compound & symmetry & theory & quasiparticle weight at the valence band maximum & spectral weight of the quasiparticle peak at the CBM \\
\hline
CeHf$_{7}$O$_{16}$ & P1 & GW (G₀W₀@r2SCAN) & 0.76 & 0.59 \\
FeSi$_{4}$P$_{4}$ & P1 & GW (G₀W₀@r2SCAN) & 0.69 & 0.75 \\
Cu3AsS4 & Pmn21 & GW (G₀W₀@HSE06) & 0.74 & 0.77 \\
CuAlTeS & Cc & GW (G₀W₀@r2SCAN) & 0.73 & 0.79 \\
CuIn$_{3}$P$_{2}$S$_{2}$ & P$\bar{4}$m2 & GW (G₀W₀@HSE06) & 0.74 & 0.80 \\